First-principles data

compound  functional  remark  length of the breaking Al-Cl bond in the transition state [Å]  ν‡ (magnitude of the imaginary frequency, fixed slab) [cm^-1]  Bader charge on the adsorbate in the transition state (net) [e]  ZPE(TS) − ZPE(reactant state) [eV]
the reaction Al(CH3)Cl* → Al(CH3)* + Cl* on Ni(111)  rev-vdW-DF2  the saddle is mainly another motion than the bond's breaking  2.37  38  0.64  -0.01
Al(C2H5)Cl2(ads) → Al(C2H5)Cl(ads) + Cl(ads) on Al-terminated D023-ZrAl3(110)  rev-vdW-DF2  -  3.14  68  -1.29  -0.01
the reaction Al(CH3)Cl2* → Al(CH3)Cl* + Cl* on Rh(100)  rev-vdW-DF2  -  2.64  78  0.25  -0.01
AlCl2F(ads) → AlClF(ads) + Cl(ads) on Al-terminated Ni2Al3(10-11)  rev-vdW-DF2  -  3.27  73  -1.60  -0.02